Simulation summary

Within HSE06 hybrid DFT, Sb substituting for Sn in 2H-SnS2 (space group P-3m1) (1 in 9) is found to have a calculated energy of the lowest unoccupied state relative to the highest occupied state of 0.145 eV and a maximum local spin moment of 0.191 μB.